Calculated properties

[r2SCAN+D4] Ga₂In₅Sb₇ (#160): density of states within about 0.4 eV of the Fermi level = 0.053 states/eV per atom